We ran DFT (r2SCAN) on lead tellurite (P2_1/m) (-1% uniaxial strain along [010]) and found that its maximum distance from Pb to its first-shell neighbors is 2.732 Å and its mean transverse normal strain is 0.349 %. When Pb2ZrTiO6 (Pmm2) is calculated with DFT (PBEsol), the maximum distance from Pb to its first-shell neighbors is 2.905 Å.